Compound & Space group & Functional & Result \\
\hline
RbAcMgSe3 & P21/m & r²SCAN+rVV10 & occupied Se 4p band center relative to the valence band maximum -1.16 eV \\
Cu1 Nd2 Rb1 S4 & Cmcm & r2SCAN & occupied S 3p band center relative to the valence band maximum -2.70 eV \\
K2 Mg1 Si1 Te4 & I$\bar{4}$2m & r²SCAN+rVV10 & occupied Te 5p band center relative to the valence band maximum -1.56 eV \\
KTeI3 & P1 & r²SCAN+rVV10 & occupied I 5p band center relative to the valence band maximum -1.63 eV \\
Ag1 Al1 As2 Na2 & Ibam & r2SCAN & occupied As 4p band center relative to the valence band maximum -2.52 eV \\
Be1 Cs2 Ge1 Te4 & Fddd & r²SCAN+rVV10 & occupied Te 5s band center relative to the valence band maximum -10.23 eV; tellurium 5p occupation number per atom 4.5; occupied Te 5p band center relative to the valence band maximum -1.67 eV \\
Ag2Bi2SeS3 & Imm2 & r2SCAN & occupied Se 4p band center relative to the valence band maximum -3.08 eV; sulfur 3p occupation number per atom 4.8; occupied S 3p band center relative to the valence band maximum -3.22 eV \\
Ag2 Ca1 Cl8 Np1 & P2/m & r²SCAN+rVV10 & occupied Cl 3p band center relative to the valence band maximum -2.99 eV \\
Br1 Ge1 I3 & Pmn2$_{1}$ & r²SCAN+rVV10 & occupied Br 4p band center relative to the valence band maximum -2.25 eV \\
Co1 K1 Np2 S4 & Cmcm & r2SCAN & occupied Np 5f band center relative to the valence band maximum -0.55 eV; sulfur 3p occupation number per atom 4.7; occupied S 3p band center relative to the valence band maximum -3.73 eV \\
Cu1 Na1 S3 U1 & Cmcm & r2SCAN & occupied S 3p band center relative to the valence band maximum -3.32 eV \\
Tl4VCl7 & C2/m & r²SCAN+U+rVV10 & occupied Cl 3p band center relative to the valence band maximum -2.41 eV \\
Fe1 Se5 Th2 & C2/c & r2SCAN & occupied Se 4p band center relative to the valence band maximum -2.81 eV \\
CsLiIn2Cl8 & R-3 & r²SCAN+rVV10 & occupied Cl 3p band center relative to the valence band maximum -1.13 eV \\
Cu2 S2 Se1 Zr1 & C2/m & r2SCAN & occupied S 3p band center relative to the valence band maximum -4.03 eV \\
Cr2 Ge1 S6 V1 & R3 & r2SCAN & occupied V 3d band center relative to the valence band maximum -1.45 eV; sulfur 3p occupation number per atom 4.6; occupied S 3p band center relative to the valence band maximum -3.62 eV \\
Ag1 K1 Pu1 S3 & Cmcm & r²SCAN+rVV10 & occupied Pu 5f band center relative to the valence band maximum -1.42 eV; sulfur 3p occupation number per atom 4.6; occupied S 3p band center relative to the valence band maximum -2.42 eV \\
Cs1 K1 Se3 Si1 & C2/m & r²SCAN+rVV10 & occupied Se 4p band center relative to the valence band maximum -1.57 eV \\
Cl1 I2 Tl3 & C2/c & r²SCAN+rVV10 & occupied Cl 3p band center relative to the valence band maximum -2.39 eV \\
La4 S1 Se7 & P1 & r²SCAN+rVV10 & occupied S 3p band center relative to the valence band maximum -2.75 eV \\
Cl10 Cs3 S1 U2 & I4/mmm & r²SCAN+U & occupied S 3p band center relative to the valence band maximum -1.64 eV; chlorine 3p occupation number per atom 5.4; occupied Cl 3p band center relative to the valence band maximum -2.98 eV \\
Cu1 La1 Te2 & P2$_{1}$/c & r²SCAN+rVV10 & occupied Te 5s band center relative to the valence band maximum -11.15 eV; tellurium 5p occupation number per atom 4.6; occupied Te 5p band center relative to the valence band maximum -2.75 eV \\
CsThTe2Br & P21/m & r²SCAN+rVV10 & occupied Te 5s band center relative to the valence band maximum -9.70 eV; tellurium 5p occupation number per atom 4.6; occupied Te 5p band center relative to the valence band maximum -1.20 eV; bromine 4p occupation number per atom 5.4; occupied Br 4p band center relative to the valence band maximum -2.64 eV \\
Cl6 H1 Tl2 V1 & P2$_{1}$/c & r²SCAN+U+rVV10 & occupied H 1s band center relative to the valence band maximum -6.51 eV; chlorine 3p occupation number per atom 5.4; occupied Cl 3p band center relative to the valence band maximum -2.53 eV \\